{"formula": "a-InGaZnO4 model prepared by cooling at 270 K/ps", "case": "random atom, pristine structure", "xc": "LAK ΔSCF on r2SCAN geometries", "remark": "not checked against measurements; a learned potential made the glass", "dispersion (1 s.d.) of zinc 2p core-level shifts among 16 sites [eV]": 0.29}